Calculations on a (110)-oriented surface of zinc-blende SiGe (slab thickness 15.9 Å, H-passivated) with DFT-r2SCAN yield a film thickness t between the outermost non-hydrogen atom centers of 13.65 angstrom and a shortest distance between non-H atoms of 2.383 angstrom.
Calculations on a (111)-oriented surface of germanium-I (slab thickness 9.8 Å, H-passivated) with DFT-PBEsol yield a film thickness t between the outermost non-hydrogen atom centers of 7.264 angstrom and a shortest distance between non-H atoms of 2.444 angstrom.